First-principles data

Q: What does PBE+D3(BJ) give for cubic ordered BeSe0.75S0.25 [P-43m, No. 215]?
A: The direction-averaged optical dielectric constant is 5.831.